We ran HSE06 hybrid DFT on a regular Si-Si bond with added H and Cl near the interface of SiO2 on Si0.75Ge0.25(001) strained to Si (1.6 Å into the Si0.75Ge0.25 from interface 1) (remark: one site in one model; shallow levels aren't counted) and found that its charge state with the lowest formation energy at every Fermi level in the Si0.75Ge0.25 gap is 0.00 e.